- Mg3Al2SiO8 in Cm, +0.5% biaxial strain in the (010) plane: DFT (r2SCAN) mean electron effective mass 0.38 electron masses
- ramsdellite TiO2 in Pnma, no. 62, +3% uniaxial strain along [010]: hybrid DFT (HSE06) mean electron effective mass 2.55 electron masses [measured: unstrained TiO2 (anatase, I41/amd): electron mass 1 m_e (smallest effective mass, slightly oxygen-deficient)]
- chalcopyrite MgSiP2 in I-42d, no. 122: hybrid DFT (HSE06) mean electron effective mass 0.34 electron masses
- Cd1 Mg1 S2 in Amm2, no. 38: DFT (PBEsol) mean electron effective mass 0.22 electron masses
- C8H18As2O4 in C2/m, no. 12, at 2 GPa: r2SCAN+D3(BJ) (remark: doubtful) mean electron effective mass 3.02 electron masses
- Mg1 Sc2 Se6 Si1 in R-3, no. 148: vdW-DF-cx (remark: doubtful) mean electron effective mass 0.20 electron masses
- Be5 Cd3 Te8 in R3m, no. 160: DFT (PBEsol) mean electron effective mass 0.39 electron masses
- Li1 Lu1 S2 in R-3m, no. 166, -4.5% biaxial strain in the (0001) plane: DFT (PBEsol) mean electron effective mass 0.37 electron masses
- I1 K1 Ni1 O6 in P312, no. 149: SCAN (remark: doubtful) mean electron effective mass 3.73 electron masses
- C22H24S2 in P-1, no. 2: DFT (LDA) (remark: doubtful) mean electron effective mass 4.77 electron masses
- O6 P2 Pb1 in P-31m, no. 162, at 7.5 GPa: GLLB-SC mean electron effective mass 0.88 electron masses
- Cu2 Hg1 S2 Te2 Zr1 in C2, no. 5: DFT (PBEsol) (remark: doubtful: the gap is so narrow that the bands may be inverted) mean electron effective mass 0.33 electron masses
- Br1 C3 N1 in P21/m, no. 11, at 4 GPa: rev-vdW-DF2 mean electron effective mass 0.79 electron masses
- Br2 Cl4 Se1 Tl2 in I4/mmm, no. 139, +1.5% biaxial strain in the (001) plane: SCAN mean electron effective mass 0.57 electron masses
- Cd2 In1 Li1 Se4 in I-42m, no. 121, -1.5% biaxial strain in the (001) plane: vdW-DF mean electron effective mass 0.15 electron masses
- Ag2 S2 Sr1 in I41/amd, no. 141: LAK mean electron effective mass 0.30 electron masses